{"compound": "CaNiGe", "space_group": "Pnma", "method": "r2SCAN meta-GGA", "DOS at EF [per eV per atom]": 0.633}
{"compound": "UOs2Be2", "space_group": "I4/mmm", "method": "r2SCAN meta-GGA", "DOS at EF [per eV per atom]": 0.798}
{"compound": "Sr2Mn4GeP3", "space_group": "P4/mmm", "method": "r2SCAN meta-GGA", "DOS at EF [per eV per atom]": 0.04}
{"compound": "GdPt2Si2", "space_group": "P4/nmm", "method": "r2SCAN meta-GGA", "DOS at EF [per eV per atom]": 0.43}